Simulation summary

When the band of the Ge-H stretch of GeH bonded to three Si (one mode per cell) at the reacting site before the step Cl* + H* → HCl(g) (at the two atoms of one dimer (Si-Cl and Ge-H)) on otherwise bare Si(001)-2×1 (slab model with a cell area of 2.4 nm²) is calculated with GGA-PBEsol (remark: not checked against measurements), the I_IR per cell (E ⊥ surface) is 14 km/mol.
When the band of the symmetric C-H stretch of CH2 bonded to two C (mixed with the symmetric C-H stretch of CH3 bonded to C; one mode per cell) at the reacting site after the step N-H* + Si(nPr)Cl3 → N-Si(nPr)Cl2* + HCl on β-Si₃N₄(0001) surface terminated with 6.0 NH₂ and 6.0 NH per nm² (slab model with a cell area of 1.5 nm²) is calculated with GGA-PBEsol (remark: not checked against measurements; the product may have lower forms; rough, from few k-points), the per-cell infrared absorption intensity summed over x and y in the surface plane is 24 km/mol.
When the band of the antisymmetric C-H stretch of CH3 bonded to N (the higher in wavenumber of 2 such; 3 modes per cell) at the reacting site before the step O-H* + O-Hf(NEtMe)3* → (O)2Hf(NEtMe)2* + HNEtMe (earlier: Hf(NEtMe)4 binds at O-H and loses NEtMe as HNEtMe) on amorphous SiO2 with 4.1 OH per nm² (1.5 nm² cell) is calculated with r²SCAN+rVV10 (remark: not checked against measurements; one small patch, and a learned potential made the glass), the I_IR per cell (E ⊥ surface) is 5.1 km/mol.
When the band of the scissor of NH2 bonded to Al (4 modes per cell) at the reacting site before the step N-H* + Hf(NMe2)4 → N-Hf(NMe2)3* + HNMe2 on NH₂/H-terminated AlN(10-10) (one NH₂ on each surface Al, one H on each surface N) (slab model with a cell area of 0.9 nm²) is calculated with GGA-PBEsol (remark: not checked against measurements), the I_IR per cell (E ⊥ surface) is 64 km/mol.
We ran GGA-PBEsol on the band of the umbrella of CH3 bonded to O (3 modes per cell) at the reacting site after the step O-H* + Hf(OMe)4 → O-Hf(OMe)3* + MeOH on hydroxylated (-111) surface of monoclinic HfO₂ with 2.3 terminal OH/nm² and 2.3 bridging OH/nm² (slab model with a cell area of 1.3 nm²) (remark: not checked against measurements; the product may have lower forms) and found that its I_IR per cell (E ⊥ surface) is 1.9 km/mol.
When the band of the N-C stretch of CH3 bonded to N (mixed with the C-C stretch of CH3 bonded to C; skeletal bend at Hf bonded to Ge and three N; the lower in wavenumber of 2 such; 3 modes per cell) at the reacting site after the step Ge-H* + Hf(NEtMe)4 → Ge-Hf(NEtMe)3* + HNEtMe on Ge(100)-(2×1):H with one H bonded to each Ge of every dimer (slab model with a cell area of 1.3 nm²) is calculated with r²SCAN+rVV10 (remark: not checked against measurements; this method's intensities are noisy on Si and Ge, and weak ones by twofold or more; the product may have lower forms), the I_IR per cell (E ⊥ surface) is 15 km/mol.